Simulation summary

We ran ωB97M-V//r²SCAN+rVV10 on CH3CH2SH on pristine GaN(10-10) (coverage 1.01 per nm², reacted: split into C2H5S (on Ga) and H (on N), 1 S-H bond opened) (remark: not checked against measurements; other products may be lower) and found that its reactive adsorption energy from the gas (negative if exothermic) is -2.88 eV. When one CH4 molecule in amorphous SiBCN containing 8 atomic percent hydrogen (modeled as Si28B24N54C8H10) (min.-energy site, 1 cell, d(center–nearest atom) = 2.84 Å in pristine glass, min. contact d(H···H) = 2.43 Å) is calculated with r²SCAN+rVV10 (remark: not checked against measurements; the glass is a bond-switching model; for the intact gas, which may also react with the glass), the solution energy (from the free gas, negative if bound) is -0.40 eV and the zero-point correction to the solution energy is 0.03 eV. When the gas-phase dissociation BMe2(SiCl3) → BMe(SiCl3) + CH3 is calculated with r²SCAN-D4//ωB97X-D3(BJ) (remark: not checked against measurements), the bond dissociation energy at 0 K is 4.03 eV. We ran unimolecular rate theory on ωB97M-V//PBE0-D3(BJ) on gaseous SiBr(CH3)3 (partial pressure 10 Pa in 100 Pa of N2) (remark: this method missed its lab check on main-group rates; faster routes may be missing) and found that its log10 of the total one-step unimolecular decomposition rate in s⁻¹ (100 °C) is -28.6, its log10 of the total one-step unimolecular decomposition rate in s⁻¹ (200 °C) is -19.7, its log10 of the total one-step unimolecular decomposition rate in s⁻¹ (300 °C) is -13.9, its log10 of the total one-step unimolecular decomposition rate in s⁻¹ (400 °C) is -9.8 and its temperature at which the total one-step unimolecular decomposition rate reaches 0.01 s⁻¹ is 700 °C.